Computed values

compound  space group  case  theory  result  experiment
La7Lu  Fm-3m  -  r²SCAN  density 6.64 g/cm³; cohesive energy 3.96 eV/atom; states at Fermi level 1.48 per eV per atom  -
Ga3Pd2Y  P6/mmm  -  r²SCAN  density 8.19 g/cm³; energy above competing phases 7 meV/atom; cohesive energy 4.26 eV/atom; states at Fermi level 0.32 per eV per atom  -
CaGa  Cmcm  -  r²SCAN  density 3.54 g/cm³; energy above competing phases -4 meV/atom; cohesive energy 3.00 eV/atom; states at Fermi level 0.44 per eV per atom  -
BaRaS2  R-3m  -  r²SCAN  density 5.11 g/cm³; energy above competing phases 3 meV/atom; cohesive energy 4.70 eV/atom  -
AlN2P  Cc  -  r²SCAN  density 2.75 g/cm³; energy above competing phases 116 meV/atom; cohesive energy 5.01 eV/atom  -
GeP2  Pbam  -  r²SCAN  density 3.29 g/cm³; cohesive energy 3.57 eV/atom  -
NaTl3  P6/mmm  -  r²SCAN  density 8.94 g/cm³; cohesive energy 1.87 eV/atom; states at Fermi level 0.456 per eV per atom  -
LiSrGaH6  F-43m  -  r²SCAN+rVV10  density 2.86 g/cm³; energy above competing phases 102 meV/atom; cohesive energy 2.57 eV/atom  -
AsGe2P3  Pnma  -  r²SCAN  density 3.73 g/cm³; cohesive energy 3.49 eV/atom  -
NaSb  P4/mmm  -  r²SCAN+rVV10  density 4.76 g/cm³; cohesive energy 2.37 eV/atom; states at Fermi level 0.285 per eV per atom  NaSb (monoclinic, P21/c): density = 4.03 g/cm³ (calculated from crystal structure)
LaSbSc  I4/mmm  -  GGA-PBEsol  density 6.12 g/cm³; states at Fermi level 1.31 per eV per atom  -
Cl2Si  P2_1/m  -  r²SCAN+rVV10  density 1.94 g/cm³; cohesive energy 3.65 eV/atom  -
NaO3Te  R3  -  r²SCAN  density 5.24 g/cm³; energy above competing phases 104 meV/atom; cohesive energy 3.69 eV/atom  -
Er3Sc  Pm-3m  -  r²SCAN  density 7.79 g/cm³; states at Fermi level 1.41 per eV per atom  -
Ca2ErGa3  Cmcm  -  r²SCAN  density 5.10 g/cm³; energy above competing phases 24 meV/atom; states at Fermi level 0.53 per eV per atom  -
PbSb2O6-type SrSb2O6  P-31m  -  r²SCAN  density 5.42 g/cm³; energy above competing phases -104 meV/atom; cohesive energy 4.74 eV/atom  -
LuNiPSi2  Cmmm  no spin  r²SCAN  density 6.95 g/cm³; cohesive energy 5.08 eV/atom; states at Fermi level 0.17 per eV per atom  -
CsCuO  Cmcm  -  r²SCAN  density 4.51 g/cm³; energy above competing phases -57 meV/atom; cohesive energy 3.54 eV/atom  -
SrAu2Al2  I4/mmm  -  r²SCAN  density 8.19 g/cm³; energy above competing phases 81 meV/atom; states at Fermi level 0.48 per eV per atom  -
LaN2OTa  Cc  -  r²SCAN  density 9.09 g/cm³; cohesive energy 7.11 eV/atom  -
MgS  F-43m  -  r²SCAN  density 2.06 g/cm³; energy above competing phases 33 meV/atom  MgS (cubic, Fm-3m): density = 2.68 g/cm³ (298 K)
BeGeN2  I-42d  -  r²SCAN  density 4.95 g/cm³; energy above competing phases -158 meV/atom; cohesive energy 5.07 eV/atom  -
F2Li3  P-3m1  -  GGA-PBE  density 1.83 g/cm³; energy above competing phases 66 meV/atom; cohesive energy 3.72 eV/atom; states at Fermi level 0.08 per eV per atom  -
BCa2N5  R-3m  -  r²SCAN  density 2.17 g/cm³; energy above competing phases 35 meV/atom; cohesive energy 5.14 eV/atom  -
ThTe  P-6m2  -  r²SCAN+rVV10  density 9.47 g/cm³; energy above competing phases 30 meV/atom; cohesive energy 5.68 eV/atom; states at Fermi level 0.31 per eV per atom  ThTe (CsCl type, Pm-3m): density = 10.61 g/cm³ (X-ray density)
BiK5O4W  P2_1  -  r²SCAN  density 3.70 g/cm³; energy above competing phases 10 meV/atom; cohesive energy 4.04 eV/atom  -
CoGeLi2  F-43m  no spin  r²SCAN  density 5.11 g/cm³; cohesive energy 3.07 eV/atom; states at Fermi level 0.604 per eV per atom  -
Cs2O3RbSb  P2_13  -  r²SCAN  density 4.74 g/cm³; energy above competing phases 6 meV/atom; cohesive energy 3.52 eV/atom  -
BBe2F2NaO3  Cc  -  r²SCAN+rVV10  density 1.96 g/cm³; cohesive energy 5.82 eV/atom  -
HfN2Sm  R-3m  -  r²SCAN  density 10.99 g/cm³; energy above competing phases -33 meV/atom; states at Fermi level 0.23 per eV per atom  -
NaSc4Se5  P6_3/mmc  -  r²SCAN+rVV10  density 4.71 g/cm³; energy above competing phases 7 meV/atom; cohesive energy 5.00 eV/atom; states at Fermi level 0.33 per eV per atom  -
K2BC3N3  Fdd2  -  r²SCAN+rVV10  density 1.78 g/cm³; energy above competing phases 362 meV/atom; cohesive energy 5.38 eV/atom  K2BC3N3 (orthorhombic): density = 1.749 g/cm³ (150 K, calculated from X-ray cell)